Calculated properties

* Mg$_2$Cd$_3$Se$_2$Te$_3$ [Imm2], (100) surface plane, 4.5 Å thick: PBEsol ionization potential 5.62 eV
* Cd2BiAsO6 [Cmc21], neutral Bi-on-Cd antisite, 40-atom cell: r2SCAN mean outward shift of the defect site's first shell of neighbours 0.026 Å, largest shift of a host atom 0.231 Å
* Sc$_2$WRh$_9$ [P4/mmm], molybdenum-for-tungsten substitution, sublattice concentration 1/4: HSE06 density of states within about 0.4 eV of the Fermi level 0.567 states/eV per atom
* TaNb$_3$Co$_8$Al$_4$ [Pm-3m]: PBEsol density of states within about 0.4 eV of the Fermi level 0.530 states/eV per atom, spin polarisation near the Fermi level 9.43 %, largest spin moment on one atom 0.992 μB, magnetocrystalline anisotropy (positive for an easy axis) 0.000 meV/atom, magnetocrystalline anisotropy per volume (positive for an easy axis) 0.000 MJ/m³, orbital moment of the most magnetic element 0.038 μB
* ZnAlSbTe [R3m]: PBEsol hole mass (harmonic mean over directions) 0.187 m_e, shear modulus (Hill average) 26.24 GPa, Young's modulus (Hill average) 67.25 GPa, elastic constant C11 91.05 GPa, elastic constant C12 33.90 GPa
* ZrIrCoZn [F-43m]: PBEsol bulk modulus 200 GPa
* Hf4NiSi [P4/mcc], neutral Hf-on-Ni antisite, 24-atom cell: v2-sregTM density of states within about 0.4 eV of the Fermi level 0.918 states/eV per atom
* FeCoAs4 [P2/m], Pb substituting for As (next to 1 As, 2 Co and 1 Fe), 1 in 16: PBEsol lattice constant a 5.248 Å, lattice constant b 2.926 Å, lattice constant c 5.931 Å, mean distance from the doped site to its 4 nearest neighbours 2.590 Å, change in volume per atom 2.524 %